Calculated properties

formula; case; method; remark; mean initial-state Si 2p core-level shift (CLS), referenced to the average BE inside the Si [eV]; minimum initial-state ΔBE(Si 2p) vs. mean line in the Si interior [eV]; maximum initial-state Si 2p core-level shift relative to the mean line inside the Si [eV]
model 2 of the SiO2/Si(110) interface; model's 3 Si atoms bonded to two O and two Si in the Si in a stack; PBEsol on HSE06 geometries; "atoms' shifts narrowly missed their lab check; one small model of the interface; the frozen core made Si's shifts 12% too large in test molecules"; 0.85; 0.81; 0.87